crystal & symmetry & case & method & result & measured \\
\hline
B1 Mo3 & Cmcm, No. 63 & O substitutional on B, sublattice concentration 1/6 & r2SCAN & near-Fermi-level density of states (DOS, window half-width ≈ 0.4 eV) 0.619 states/eV per atom & - \\
rutile TiO$_{2}$(100) slab & - & slab thickness = 11.5 Å & PBEsol & surface energy γ 0.84 J m-2 & TiO2 (rutile, P42/mnm): mean surface energy 2.2 J/m² (calorimetry) \\
tetragonal BaO2 & I4/mmm & (001) surface, 6.9 Å film & PW91 & EA 1.57 eV & - \\
orthorhombic PtSi(001) slab & Pnma, No. 62 & slab thickness = 6.0 Å & optB88-vdW & near-Fermi-level density of states (DOS, window half-width ≈ 0.2 eV) 0.535 states/eV per atom & - \\